Compound  Case  Theory  Remark  Reaction energy (each species adsorbed separately) [eV]
CHCC* → CH* + C2* on Al/Rh-terminated RhAl(110)  -  RPBE//rev-vdW-DF2  not checked against measurements  0.30
formation of C* and O* from CO* on Mo(110) already covered by 7.1 CO per nm²  periodic surface cell of 1.12 square nanometres  optB88-vdW//rev-vdW-DF2  not checked against measurements; the layer rearranges into a higher form than its reference, and a lower one may exist  -1.61